Calculated properties

At the r²SCAN+rVV10 level, C₆H₄N₂O₅ [P2₁2₁2₁] shows a number of electrons in occupied 2p states per N atom of 2.2 and a normalized first moment of the occupied N 2p projected density of states about the VBM of -7.29 eV.
At the r²SCAN level, LaPd2Al4Si [P4/nmm] shows a number of electrons in occupied 5d states per La atom of 2.2, an occupied La 5d band center relative to the Fermi level of -2.55 eV, a number of electrons in occupied 4f states per La atom of 0.2, an occupied La 4f band center relative to the Fermi level of -1.87 eV, a number of electrons in occupied 4d states per Pd atom of 9.3 and an occupied Pd 4d band center relative to the Fermi level of -4.12 eV.
At the r²SCAN level, La₂Zn₄AlSi₃ [P4̄m2] shows a number of electrons in occupied 5d states per La atom of 2.5, an occupied La 5d band center relative to the Fermi level of -3.24 eV, a number of electrons in occupied 4f states per La atom of 0.2, an occupied La 4f band center relative to the Fermi level of -1.87 eV, a number of electrons in occupied 3d states per Zn atom of 9.9 and an occupied Zn 3d band center relative to the Fermi level of -8.27 eV.
At the r²SCAN+rVV10 level, Hf₂CBi₂ [R3̄m] shows a number of electrons in occupied 5d states per Hf atom of 2.9, a number of electrons in occupied 2p states per C atom of 3.3, an occupied C 2p band center relative to the Fermi level of -4.00 eV, a number of electrons in occupied 6s states per Bi atom of 1.8, an occupied Bi 6s band center relative to the Fermi level of -10.97 eV and a number of electrons in occupied 6p states per Bi atom of 3.2.
At the r²SCAN+U level, LuWO₄ [P2/c] shows a number of electrons in occupied 2p states per O atom of 4.9 and a normalized first moment of the occupied O 2p projected density of states about the VBM of -4.78 eV.
At the r²SCAN+rVV10 level, KTlZrS₃ [P2₁/m] shows a number of electrons in occupied 3p states per K atom of 6.0, a normalized first moment of the occupied K 3p projected density of states about the VBM of -13.54 eV, a number of electrons in occupied 6s states per Tl atom of 1.8, a normalized first moment of the occupied Tl 6s projected density of states about the VBM of -4.29 eV, a number of electrons in occupied 6p states per Tl atom of 1.0 and a number of electrons in occupied 4d states per Zr atom of 2.6.
According to r²SCAN+rVV10, Ba₃InCmS₆ [R3̄c] has a number of electrons in occupied 5p states per Ba atom of 6.0, a normalized first moment of the occupied Ba 5p projected density of states about the VBM of -11.85 eV, a number of electrons in occupied 5s states per In atom of 0.9, a normalized first moment of the occupied In 5s projected density of states about the VBM of -6.02 eV, a number of electrons in occupied 5p states per In atom of 1.6 and a Cm 6d orbital occupancy per atom of 1.9.
At the r²SCAN+rVV10 level, AgScP₂S₆ [P3̄1c] shows a number of electrons in occupied 4d states per Ag atom of 9.9, a normalized first moment of the occupied Ag 4d projected density of states about the VBM of -2.77 eV, a number of electrons in occupied 3d states per Sc atom of 1.6, a number of electrons in occupied 3p states per P atom of 2.9, a number of electrons in occupied 3p states per S atom of 4.6 and a normalized first moment of the occupied S 3p projected density of states about the VBM of -2.79 eV.